[DFT (PBEsol)] Zr4VMo5Ir2 [Amm2]: density of states within about 0.4 eV of the Fermi level = 0.820 states/eV per atom
[MS2] Ge3Sn8C [P3m1], -1.5% biaxial strain in the (0001) plane: density of states within about 0.4 eV of the Fermi level = 0.175 states/eV per atom
[DFT (PBEsol)] La2AgPtGa4Al8 [No. 139]: density of states within about 0.4 eV of the Fermi level = 0.255 states/eV per atom
[DFT-LDA] FeRh2S4 [P-1], on the lattice of FeRh2Se4: density of states within about 0.4 eV of the Fermi level = 0.599 states/eV per atom, largest spin moment on one atom = 2.897 μB